First-principles data

| compound | symmetry | case | functional | electronic density of states near the Fermi level (within about 0.2 eV) [states/eV per atom] | free-carrier plasma energy averaged over all directions [eV] | ab-plane unscreened plasma frequency [eV] | unscreened plasma frequency along c [eV] | direction-averaged resistivity scaling figure of merit (ρ0λ) [10⁻¹⁶ Ω m²] | in-plane ρλ product [10⁻¹⁶ Ω m²] |
|---|---|---|---|---|---|---|---|---|---|
| epsilon-TaN | P-62m | 3 GPa | DFT (PBEsol) | 0.094 | 3.288 | 3.287 | 3.289 | 34.23 | 33.21 |